Computed values

Q: What does optB88-vdW//rev-vdW-DF2 give for CH3C* → CH2C* + H* on Ru(10-11) (remark: the same calculation in rev-vdW-DF2 missed its lab check)?
A: The activation barrier relative to the adsorbed reactant is 0.67 eV.

Task: estimate the rev-vdW-DF2 result for the reaction MoOI2* → MoI2* + O* on Mo(321) (remark: this method missed its lab check; a bond is so stretched that an adsorbate may be little more than its pieces; the barrier may be far too high, as the path may not begin at the reactant's lowest pose).
Answer: activation barrier relative to the adsorbed reactant 0.58 eV

Task: estimate the rev-vdW-DF2 result for CH3NH* → CH3N* + H* on Rh(111) (remark: this method missed its lab check).
Answer: activation barrier relative to the adsorbed reactant 0.82 eV

Task: estimate the rev-vdW-DF2 result for the surface step IrO(acac)* → IrO* + acac* on the Ir(211) surface (acac: acetylacetonate) (remark: this method missed its lab check; the barrier may be too low, as DFT didn't follow the whole path).
Answer: activation barrier relative to the adsorbed reactant 0.53 eV